Simulation summary

We ran RPBE on W substituting for Cu at the (101)[010] symmetric tilt grain boundary in θ-CuAl2 (one solute atom per 0.92 nm²) (remark: not checked against measurements; a lower structure of the clean boundary exists) and found that its segregation energy from a substitutional site in bulk CuAl2 (negative if bound) (most stable site) is -0.11 eV. We ran LDA on TiO₂ in its rutile form ((001) film strained 50% of the way to the lattice of SnO2, space group I-4) (remark: not checked against measurements; its symmetry isn't settled) and found that its strain energy relative to the stress-free cell is 26.1 meV per formula unit, its mean in-plane stress (positive if tensile) is 6.7 GPa and its imposed biaxial strain (positive if tensile) is 1.90 %. We ran unimolecular rate theory on PBE0-D3(BJ) on gaseous Ti(N(CH3)2)3Cp (10 Pa in 100 Pa of N2) (remark: the same calculation in ωB97M-V missed its lab check on main-group rates) and found that its log10 of the total one-step unimolecular decomposition rate in s⁻¹ (100 °C) is -3.5, its log10 of the total one-step unimolecular decomposition rate in s⁻¹ (200 °C) is -0.1, its log10 of the total one-step unimolecular decomposition rate in s⁻¹ (300 °C) is 2.1, its log10 of the total one-step unimolecular decomposition rate in s⁻¹ (400 °C) is 3.7 and its temperature at which the total one-step unimolecular decomposition rate reaches 0.01 s⁻¹ is 140 °C. When polar o-ZrO₂ with 6.25% of the cations replaced by Gd and 1.56% of the O sites left vacant as compensation (clamped to the polar phase's (001) plane at -1% biaxial strain, in its own lowest orientation, one quasi-random Zr30Gd2O63 cell) is calculated with r2SCAN (remark: not checked against measurements), the shortest edge of the pseudocubic cell is 5.048 Å, the middle edge of the pseudocubic cell is 5.172 Å and the longest edge of the pseudocubic cell is 5.239 Å. We ran HSE06-D3(BJ)//r²SCAN+rVV10 on the etch step (*Si)2Si(OH)2 + H2O(g) → (*Si)Si(OH)3 + *SiH (H2O breaking the Si-Si back bond; once the site has reacted with 1 H2O) on Si(100)-(2×1):H with one H on each dimer atom (1.18 nm² cell) (remark: not checked against measurements) and found that its adsorption energy before reaction (negative if bound) is -0.47 eV and its reaction energy (from the separated reactants to the product) is -0.73 eV. When a Ga DB backed by three N atoms near the interface of Si₃N₄ with the polar faces of Al₀.₂₅Ga₀.₇₅N (0.6 Å into the Al0.25Ga0.75N from interface 1, the metal face, (0001), of Al0.25Ga0.75N against Si3N4, total charge 0, reaction: Ga-H + HF → Ga-F + H2) is calculated with RPBE (remark: one path at one site in one model; the bonds that change differ from those named; the start was held apart, and is no minimum; a doubtful saddle; no saddle lies above both ends; not checked against measurements), the forward barrier is 0.00 eV. We ran HSE06 on P on the F site in rutile F₂Mg (with the pure elements as reservoirs) (remark: not checked against measurements) and found that its formation energy with Fermi level at valence band top (charge 0) is 10.29 eV, its formation energy with Fermi level at valence band top (charge -1) is 16.96 eV and its formation energy with Fermi level at valence band top (charge -2) is 24.73 eV. When hexagonal BaPbZn (P6₃/mmc) (r2SCAN structure) is calculated with LAK, the product ρλ of resistivity and mean free path (constant mean free path, along a) is 111 ×10⁻¹⁶ Ω m², the product ρλ of resistivity and mean free path (constant mean free path, along c) is 278 ×10⁻¹⁶ Ω m² and the product ρλ of resistivity and mean free path (constant mean free path, from the conductivity's mean over directions) is 139 ×10⁻¹⁶ Ω m². We ran transition-state theory on RPBE//r²SCAN+rVV10 on the reaction C5H5* → C5H4* + H* (ligand's decomposition on a metal; following CpH → C5H5* + H) on bare Ru(0001) (1.01 nm² cell) and found that its log10 of the rate constant of crossing the barrier in s⁻¹ (100 °C) is 2.0, its log10 of the rate constant of crossing the barrier in s⁻¹ (200 °C) is 4.3, its log10 of the rate constant of crossing the barrier in s⁻¹ (300 °C) is 5.9 and its log10 of the rate constant of crossing the barrier in s⁻¹ (400 °C) is 6.9. We ran CCSD(T)//ωB97X-D3(BJ) on the reaction SiF₂Cl(g) + e⁻ → SiFCl⁻(g) + F(g) (remark: not checked against measurements) and found that its thermochemical threshold energy at 0 K is 3.85 eV. When STHs (O-O peroxide defect, q = +2) in a-In-Ga-O (In/Ga = 1/2) (on atoms within a few Å of an O site at the top of the valence band, originally bonded to Ga at 1.81 Å, Ga at 1.86 Å) is calculated with r2SCAN (remark: a learned potential made the glass; not checked against measurements, and a related check on crystals missed; a single hole may be bound too weakly; one site in one model; the holes would rather be in the valence band), the effective correlation energy U is -0.17 eV. When an O atom (bonded to 3 In and 1 Zn; 3.14 Å from the defect) at an O vacancy holding two H (charge +2; as one H on metal and a hydroxyl; the missing O was bonded to 3 In; nearest metals In at 2.0 Å, In at 2.2 Å, In at 2.2 Å, Ga at 3.0 Å and Zn at 3.1 Å) in a-InGaZnO (In:Ga:Zn = 4:2:3) is calculated with LAK on r²SCAN geometries (remark: such values missed their lab check; a learned potential made the glass), the quadrupole coupling C_Q of ¹⁷O is -3.67 MHz. We ran r2SCAN on a Ga atom (bonded to 5 O; 3.58 Å from the defect) at interstitial H (charge -1; as H on metal; nearest metals Ga at 1.5 Å, Ga at 1.9 Å, Ga at 2.9 Å, Ga at 3.2 Å and Ga at 3.3 Å) in Ga₂O₃ with an amorphous structure (remark: not checked against measurements; a learned potential made the glass; usually not the lowest form at this charge; without the cell's charged background, about 0.2 eV higher per unit of positive charge; with the core hole its sign may differ) and found that its initial-state Ga 1s binding-energy shift (relative to its element's mean in the defect-free film) is -0.04 eV and its initial-state Ga 1s binding-energy shift (relative to the same atom without the defect) is -0.07 eV. When the electron-induced loss of a singly charged fluorine cation from gas-phase BF₃ leaving neutral BF₂ and 2 free electrons is calculated with ωB97M-V//ωB97X-D3(BJ) (remark: not checked against measurements), the thermochemical threshold energy at 0 K is 24.77 eV. We ran r²SCAN on r²SCAN+rVV10 geometries on a Cl atom (bonded to Ta; accepting 2 H bonds from O; one of 5 alike) of intact adsorbed TaCl5 on hydroxylated α-Al2O3(0001), with 15.3 bridging OH per nm² (coverage 0.73 per nm²) (remark: a bond of the surface opens) and found that its Bader charge of Cl (ground state) is -0.58 e, its Bader charge of Cl (with the core hole, counting its charge) is 0.06 e, its adsorbate's gain of Bader electrons with the core hole (which overstates the charge transfer) is 0.14 and its range of the initial-state Cl 2p3/2 shifts over the like atoms (highest less lowest) is 0.40 eV. We ran r²SCAN-D4//ωB97X-D3(BJ) on gaseous TaBr (name: tantalum monobromide) (remark: a ground state's spin is unsure) and found that its electronic energy of the quintet relative to the triplet is -0.28 eV.